DFT results

1. barium zirconium titanium oxide (Ba₂ZrTiO₆) [#225], under an applied pressure of 10 GPa: DFT-PBE (remark: doubtful) frequency of the lowest Γ-point optical mode (negative values denote imaginary frequencies) 108.1 cm^-1